Computed values

## amorphous In-Zn mixed oxide with a molar In-to-Zn ratio of 1:2, Zn atom (bonded to 5 O; to 4 O without the defect; 2.40 Å from the defect) at interstitial H (charge -1; as a hydroxyl; nearest metals Zn at 2.4 Å, Zn at 2.4 Å, Zn at 2.4 Å, Zn at 2.4 Å and In at 2.5 Å)
r²SCAN results
remark: such values missed their lab check; a learned potential made the glass; it may ionize in a larger cell; metals trap two of the electrons, and in HSE06 such forms are almost never as stable as charge +1
electric quadrupole interaction constant C_Q(⁶⁷Zn): 16.8 MHz
quadrupole asymmetry parameter η: 0.33

## amorphous Ga-Zn mixed oxide with a molar Ga-to-Zn ratio of 1:2, Zn atom (bonded to 4 O; 3.66 Å from the defect) at an O vacancy (charge 0; the missing O was bonded to 1 Ga and 2 Zn; nearest metals Ga at 1.5 Å, Zn at 1.5 Å, Zn at 1.9 Å, Ga at 3.0 Å and Zn at 3.3 Å)
LAK on r2SCAN geometries results
remark: such values missed their lab check; a learned potential made the glass
electric quadrupole interaction constant C_Q(⁶⁷Zn): 22.1 MHz

## amorphous Ga-Zn mixed oxide with a molar Ga-to-Zn ratio of 1:5, Zn atom (bonded to 5 O; 3.03 Å from the defect) at an O vacancy (charge +2; the missing O was bonded to 4 Zn; nearest metals Zn at 1.9 Å, Zn at 2.0 Å, Zn at 2.3 Å, Zn at 2.4 Å and Ga at 2.9 Å)
LAK on r2SCAN geometries results
remark: such values missed their lab check; a learned potential made the glass
electric quadrupole interaction constant C_Q(⁶⁷Zn): -20.1 MHz

## amorphous Ga-Zn mixed oxide with a molar Ga-to-Zn ratio of 1:1, Zn atom (bonded to 4 O; 3.68 Å from the defect) at interstitial H (charge -1; as H on metal; nearest metals Zn at 1.6 Å, Zn at 1.7 Å, Ga at 2.8 Å, Ga at 3.3 Å and Zn at 3.4 Å)
LAK on r2SCAN geometries results
remark: such values missed their lab check; a learned potential made the glass; usually not the lowest form at this charge; includes a lasting rearrangement of the glass
electric quadrupole interaction constant C_Q(⁶⁷Zn): 24.8 MHz

## amorphous In-Ga-Zn oxide (In:Ga:Zn = 2:1:3), Zn atom (bonded to 5 O; 3.33 Å from the defect) at an O vacancy holding one H (charge -1; as H on metal; the missing O was bonded to 1 In and 2 Zn; nearest metals Zn at 1.2 Å, In at 1.8 Å, Zn at 2.0 Å, Zn at 3.2 Å and Zn at 3.3 Å)
HSE06 on r2SCAN geometries results
remark: such values missed their lab check; a learned potential made the glass; it may ionize in a larger cell; metals trap two of the electrons, and in HSE06 such forms are almost never as stable as charge +1
electric quadrupole interaction constant C_Q(⁶⁷Zn): -5.1 MHz

## amorphous Ga-Zn oxide (Ga:Zn = 2:1), Zn atom (neighbours O at 1.87, 1.92, 1.94 and 2.46 Å; nearest metal Ga at 2.82 Å; 2.81 Å from the defect) at interstitial H (charge +1; as a hydroxyl; nearest metals Ga at 2.3 Å, Ga at 2.5 Å, Ga at 2.5 Å, Ga at 2.7 Å and Zn at 2.8 Å)
r²SCAN results
remark: such values missed their lab check; a learned potential made the glass; includes a lasting rearrangement of the glass
electric quadrupole interaction constant C_Q(⁶⁷Zn): 42.8 MHz
quadrupole asymmetry parameter η: 0.56

## amorphous In-Zn oxide (In:Zn = 1:5), Zn atom (bonded to 5 O; to 4 O without the defect; 2.91 Å from the defect) at an O vacancy (charge +2; the missing O was bonded to 4 Zn; nearest metals Zn at 1.7 Å, Zn at 2.4 Å, Zn at 2.7 Å, Zn at 2.9 Å and In at 3.1 Å)
HSE06 on r2SCAN geometries results
remark: such values missed their lab check; a learned potential made the glass; includes a lasting rearrangement of the glass
electric quadrupole interaction constant C_Q(⁶⁷Zn): 14.4 MHz